dissociation of adsorbed CH3CCHC(CH3)O into adsorbed CH3CCHCCH3 and O on the Al/Ni-terminated NiAl(110) surface by harmonic transition-state theory on r²SCAN+rVV10//rev-vdW-DF2 (remark: the same calculation in rev-vdW-DF2 missed its lab check on barriers) → log10 of the forward rate constant in s⁻¹ at 200 °C 9.8, log10 of the forward rate constant in s⁻¹ at 300 °C 10.4, log10 of the forward rate constant in s⁻¹ at 400 °C 10.9, log10 of the reverse reaction rate per site in s⁻¹ at unit coverages and 300 °C 4.9
reaction AlH(N(CH3)2)* → AlH* + N(CH3)2* on Al-terminated γ-TiAl(110) by harmonic transition-state theory on rev-vdW-DF2 (remark: this method missed its lab check on barriers) → log10 of the forward rate constant in s⁻¹ at 200 °C 5.6, log10 of the forward rate constant in s⁻¹ at 300 °C 7.0, log10 of the forward rate constant in s⁻¹ at 400 °C 7.9, log10 of the reverse reaction rate per site in s⁻¹ at unit coverages and 300 °C 8.6
surface reaction CH3N(CH3)CH2C(CH2)O* → CH3N(CH3)CHC(CH2)O* + H* on the Ni-terminated δ-Ni2Si(100) surface (axes b < a < c) by harmonic transition-state theory on RPBE//rev-vdW-DF2 → log10 of the forward rate constant in s⁻¹ at 200 °C 6.9, log10 of the forward rate constant in s⁻¹ at 300 °C 8.3, log10 of the forward rate constant in s⁻¹ at 400 °C 9.3, log10 of the reverse reaction rate per site in s⁻¹ at unit coverages and 300 °C 9.9
CHNH2* → NH2* + CH* on Si-terminated tetragonal MoSi2(112) by harmonic transition-state theory on RPBE//rev-vdW-DF2 (remark: the surface itself rearranges) → log10 of the forward rate constant in s⁻¹ at 200 °C 4.7, log10 of the forward rate constant in s⁻¹ at 300 °C 6.1, log10 of the forward rate constant in s⁻¹ at 400 °C 7.1, log10 of the reverse reaction rate per site in s⁻¹ at unit coverages and 300 °C -7.5
chlorine transfer from adsorbed SiClI to the Si-terminated TiSi(210) surface (b < c < a setting) to form adsorbed SiI by harmonic transition-state theory on r²SCAN+rVV10//rev-vdW-DF2 (remark: the same calculation in rev-vdW-DF2 missed its lab check on barriers) → log10 of the forward rate constant in s⁻¹ at 200 °C 10.1, log10 of the forward rate constant in s⁻¹ at 300 °C 10.6, log10 of the forward rate constant in s⁻¹ at 400 °C 10.9, log10 of the reverse reaction rate per site in s⁻¹ at unit coverages and 300 °C 10.7
CH3CHCHC* dissociation into CH2CHCHC* and H* on the Si-terminated C49-TiSi2(021) surface (a < c < b) by harmonic transition-state theory on rev-vdW-DF2 (remark: this method missed its lab check on barriers) → log10 of the forward rate constant in s⁻¹ at 200 °C -0.8, log10 of the forward rate constant in s⁻¹ at 300 °C 1.7, log10 of the forward rate constant in s⁻¹ at 400 °C 3.4, log10 of the reverse reaction rate per site in s⁻¹ at unit coverages and 300 °C 1.8
reaction 2 NH2* → NH3* + NH* on Hf/N-terminated HfN(100) by harmonic transition-state theory on r²SCAN+rVV10//rev-vdW-DF2 (remark: the same calculation in rev-vdW-DF2 missed its lab check on barriers; the program warned about an electronic state) → log₁₀(k_1/s⁻¹), forward step, per site with θ = 1 for each adsorbed reactant, T = 200 °C 2.7, log₁₀(k_1/s⁻¹), forward step, per site with θ = 1 for each adsorbed reactant, T = 300 °C 5.0, log₁₀(k_1/s⁻¹), forward step, per site with θ = 1 for each adsorbed reactant, T = 400 °C 6.5
reaction Al(CH3)2(Cp)* → Al(CH3)2* + (Cp)* on Al/Sc-terminated Al3Sc(111) by harmonic transition-state theory on rev-vdW-DF2 (remark: this method missed its lab check on barriers) → log10 of the forward rate constant in s⁻¹ at 200 °C 10.8, log10 of the forward rate constant in s⁻¹ at 300 °C 11.2, log10 of the forward rate constant in s⁻¹ at 400 °C 11.4, log10 of the reverse reaction rate per site in s⁻¹ at unit coverages and 300 °C 2.2, log₁₀ of the surface reaction probability per collision from the gas phase at 300 °C 0.0
elementary step HI(ads) + Br(ads) → HBr(ads) + I(ads) on Mo(110) by harmonic transition-state theory on RPBE//rev-vdW-DF2 → log₁₀(k_1/s⁻¹), forward step, per site with θ = 1 for each adsorbed reactant, T = 200 °C 10.4, log₁₀(k_1/s⁻¹), forward step, per site with θ = 1 for each adsorbed reactant, T = 300 °C 10.7, log₁₀(k_1/s⁻¹), forward step, per site with θ = 1 for each adsorbed reactant, T = 400 °C 11.0, log10 of the reverse reaction rate per site in s⁻¹ at unit coverages and 300 °C 11.5
Rh(c-CCHCHCHCH)(CO)2* → Rh(CO)2* + c-CCHCHCHCH* on Rh(211) by harmonic transition-state theory on rev-vdW-DF2 (remark: this method missed its lab check on barriers; the saddle has no imaginary mode on a rigid slab; the barrier may be too low, as DFT didn't follow the whole path) → log10 of the forward rate constant in s⁻¹ at 200 °C 4.7, log10 of the forward rate constant in s⁻¹ at 300 °C 6.1, log10 of the forward rate constant in s⁻¹ at 400 °C 7.1, log10 of the reverse reaction rate per site in s⁻¹ at unit coverages and 300 °C 4.8
the reaction Ir(Cp)* → Ir* + (Cp)* on Si-terminated IrSi(011) (axes b < a < c) by harmonic transition-state theory on r²SCAN+rVV10//rev-vdW-DF2 (remark: the same calculation in rev-vdW-DF2 missed its lab check on barriers; a much lower path may exist; DFT didn't follow the whole path) → log10 of the forward rate constant in s⁻¹ at 200 °C -10.8, log10 of the forward rate constant in s⁻¹ at 300 °C -6.8, log10 of the forward rate constant in s⁻¹ at 400 °C -4.1, log10 of the reverse reaction rate per site in s⁻¹ at unit coverages and 300 °C 8.2
SiCl3CH3* → SiCl2CH3* + Cl* on Ru(0001) by harmonic transition-state theory on r²SCAN+rVV10//rev-vdW-DF2 (remark: the same calculation in rev-vdW-DF2 missed its lab check on barriers) → log10 of the forward rate constant in s⁻¹ at 200 °C 7.2, log10 of the forward rate constant in s⁻¹ at 300 °C 8.2, log10 of the forward rate constant in s⁻¹ at 400 °C 8.8, log10 of the reverse reaction rate per site in s⁻¹ at unit coverages and 300 °C -12.4, log₁₀ of the surface reaction probability per collision from the gas phase at 300 °C -0.8